Computed values

r²SCAN run on α-BaCu4S3 finished: hole mass (along b) = 0.28 m_e, hole mass (along a) = 1.3 m_e, hole mass (along c) = 2.7 m_e